GaMe3 adsorbed on α-cristobalite SiO2(101) with 4.9 NH2 per nm², intact molecule, surface coverage 0.61 nm^-2 by r2SCAN+rVV10 (remark: the surface is metastable, as it has a lower form) => min. d(Ga–N), adsorbate Ga to surface N 2.15 angstrom, maximum adsorption-induced Ga–C bond length change 0.034 angstrom